* Y2SnC [R-3m]: DFT (r2SCAN) Vzz(Y) 1.40 ×10²¹ V/m², asymmetry parameter of the electric field gradient at Y 0.00, Vzz(Sn) -40.6 ×10²¹ V/m², asymmetry parameter of the electric field gradient at Sn 0.00, Vzz(C) 0.45 ×10²¹ V/m², asymmetry parameter of the electric field gradient at C 0.00
* RbTl2NpF8 [I-4m2]: r²SCAN+U Vzz(Rb) -2.93 ×10²¹ V/m², asymmetry parameter of the electric field gradient at Rb 0.08, absolute value of eQV_zz/h at the rubidium nucleus 9.47 MHz, frequency of the uppermost Rb NQR line 4.74 MHz, Vzz(F) 6.72 ×10²¹ V/m², asymmetry parameter of the electric field gradient at F 0.26
* Li₄MnPu₃Se₈ [R3̄m, No. 166]: DFT (r2SCAN) Vzz(Mn) 0.18 ×10²¹ V/m², asymmetry parameter of the electric field gradient at Mn 0.00, absolute value of eQV_zz/h at the manganese nucleus 1.46 MHz, frequency of the uppermost Mn NQR line 0.439 MHz
* 3R-silver chromite: r²SCAN+U Vzz(Ag) -17.4 ×10²¹ V/m², asymmetry parameter of the electric field gradient at Ag 0.00, Vzz(Cr) 2.20 ×10²¹ V/m², asymmetry parameter of the electric field gradient at Cr 0.00, absolute value of eQV_zz/h at the chromium nucleus 7.97 MHz, frequency of the uppermost Cr NQR line 3.98 MHz